Within RPBE, Ti2Mo2CN (100) (space group I-4m2, #119) (thickness t = 8.5 Å) (remark: doubtful: it includes the strain energy of another functional's geometry) is found to have a surface energy γ of 1.8 J m⁻².
Within DFT-LDA, the (0001) surface of hcp Co (space group P63/mmc) (7.9 Å film) (remark: doubtful: it includes the strain energy of another functional's geometry) is found to have a surface energy γ of 3.5 J m⁻². In experiments on Co (β (HCP), P63/mmc), the mean surface energy is 2.1 J/m².
NiAs-type PtSn (10-10) (thickness t = 10.7 Å) was studied in PET-OMat-S (machine-learned potential), where its surface energy γ equals 0.8 J m⁻².
cesium iodide (110) (space group Fm-3m, #225) (thickness t = 8.1 Å) was studied in PBE+D3(BJ) (remark: doubtful: it includes the strain energy of another functional's geometry), where its surface energy γ equals 0.2 J m⁻².
Within DFT (PBE), Zn2STe (11-20) (space group P3m1, #156) (thickness t = 6.1 Å) (remark: doubtful: it includes the strain energy of another functional's geometry) is found to have a surface energy γ of 0.2 J m⁻².
Within DFT (PBE), B1 lithium chloride (110) (thickness t = 9.1 Å) is found to have a surface energy γ of 0.3 J m⁻².
zinc oxide (110) (space group F-43m, #216) (thickness t = 9.7 Å) was studied in MACE-MPA-0 (machine-learned potential), where its surface energy γ equals 0.9 J m⁻².
Within DFT (PBEsol), InGaP2 (11-20) (space group R-3m, #166) (thickness t = 3.7 Å) is found to have a surface energy γ of 0.6 J m⁻².
Within DFT (PBE), manganese arsenide (100) (space group Pnma, #62) (thickness t = 5.4 Å) (remark: doubtful: it includes the strain energy of another functional's geometry) is found to have a surface energy γ of 1.5 J m⁻².
Within DFT (PBEsol), AgCu2Sn (001) (space group Cmcm, #63) (thickness t = 4.4 Å) is found to have a surface energy γ of 1.0 J m⁻².
Within DFT (PBEsol), Sr2ZrTiO6 (100) (space group I4/m, #87) (thickness t = 5.6 Å) is found to have a surface energy γ of 1.0 J m⁻².
The (11-20) surface of CsBiF6 (space group R-3) (8.0 Å film) was studied in SevenNet-l3i5 (machine-learned potential), where its surface energy γ equals 0.0 J m⁻².
The (100) surface of WMoSi4 (space group C2/m) (15.7 Å film) was studied in revPBE (remark: doubtful: it includes the strain energy of another functional's geometry), where its surface energy γ equals 2.3 J m⁻².
Within TPSS, β-TaNO (001) (thickness t = 5.2 Å) (remark: doubtful: it includes the strain energy of another functional's geometry) is found to have a surface energy γ of 1.6 J m⁻².
Within MACE-MPA-0 (machine-learned potential), L12 AlFe3 (111) (thickness t = 6.2 Å) is found to have a surface energy γ of 2.0 J m⁻².
Within DFT-LDA, Al2NP (11-20) (space group P3m1, #156) (thickness t = 6.9 Å) is found to have a surface energy γ of 0.6 J m⁻².
Si2CGe (11-20) (space group P3m1, #156) (thickness t = 5.2 Å) was studied in PET-OMAD-S (machine-learned potential), where its surface energy γ equals 0.9 J m⁻².
Within PET-OMat-S+D3(BJ) (machine-learned potential), the (001) surface of TiO2-II (space group Pbcn) (4.9 Å film) is found to have a surface energy γ of 1.2 J m⁻². In the lab, TiO2 (rutile, P42/mnm) shows a mean surface energy of 2.2 J/m² (anhydrous surface).
Within EAM (force field), bcc iron (110) (thickness t = 16.0 Å) is found to have a surface energy γ of 1.4 J m⁻². Measurements on Fe (Im-3m) find a mean surface energy of 1.95 J/m².
The (100) surface of MnFe6 (space group C2/m) (8.9 Å film) was studied in MEAM (force field), where its surface energy γ equals 2.5 J m⁻².
Within PET-MAD-S 1.6 (machine-learned potential), the (100) surface of HfZrCu (space group I4mm) (9.5 Å film) is found to have a surface energy γ of 2.1 J m⁻².
Within PET-MAD-S 1.6 (machine-learned potential), GaAlAsSb (11-20) (space group R3m, #160) (thickness t = 10.6 Å) is found to have a surface energy γ of 0.7 J m⁻².
The (010) surface of GaTaO4 (space group Pmc21) (10.0 Å film) was studied in DFT (PBE), where its surface energy γ equals 0.3 J m⁻².
Within CHGNet 0.3.0 (machine-learned potential), the (100) surface of Hf2Pd (space group I4/mmm) (4.9 Å film) is found to have a surface energy γ of 1.6 J m⁻².
The (100) surface of rutile GeO2 (space group P42/mnm) (6.7 Å film) was studied in SevenNet-0 (machine-learned potential), where its surface energy γ equals 0.8 J m⁻².
Within DFT (PBE), the (110) surface of LuAuSn (space group F-43m) (9.3 Å film) (remark: doubtful: it includes the strain energy of another functional's geometry) is found to have a surface energy γ of 1.3 J m⁻².
trigonal lithium niobate (11-20) (thickness t = 7.8 Å) was studied in PET-MAD-S 1.6 (machine-learned potential), where its surface energy γ equals 1.3 J m⁻².
sodium yttrium sulfide (11-20) (space group R-3m, #166) (thickness t = 7.9 Å) was studied in DFT (r2SCAN), where its surface energy γ equals 0.9 J m⁻².
Within DFT (r2SCAN), Ge3SSeTe (010) (space group Cm, #8) (thickness t = 6.0 Å) (remark: doubtful: it includes the strain energy of another functional's geometry) is found to have a surface energy γ of 0.3 J m⁻².
GeSnSSe (11-20) (space group R3m, #160) (thickness t = 4.0 Å) was studied in DFT-LDA (remark: doubtful: it includes the strain energy of another functional's geometry), where its surface energy γ equals 0.4 J m⁻².
Si3CGe2 (11-20) (space group P3m1, #156) (thickness t = 3.6 Å) was studied in DFT-LDA, where its surface energy γ equals 0.7 J m⁻².
monoclinic hafnia (010) (thickness t = 7.8 Å) was studied in CHGNet 0.3.0 (machine-learned potential), where its surface energy γ equals 1.8 J m⁻².